First-principles data

second transition state (TS2) of Si–Sn bond oxidation by the HO2⁻ anion in water, SiH2(OH)–SnH3 SiGeSn model cluster, 3 further explicit waters, etchant at 1 mol/L, multistep oxidation; at this point: Sn-O forms, Si-Sn breaks, O-O breaks and H transfer / B3LYP-D4/C-PCM / Si–Sn(leaving group) distance: 2.755 angstrom / magnitude of the imaginary frequency ν‡: 307 cm-1